HCOOH* → HCO* + OH* on CO/Ir(211) (CO precoverage = 9.1 nm⁻²), 1.09 nm² cell
functional: r2SCAN+rVV10//rev-vdW-DF2
remark: not checked against measurements
Δ_rE for separately adsorbed species: 0.50 eV